First-principles data

Crystal	Functional	Minimum atom–atom distance between film and substrate [Å]	Interfacial dipole shift [eV]
P4132 Mo3Al2C(110) on a F-43m GaAs(110) substrate	r2SCAN+rVV10	2.47	-0.25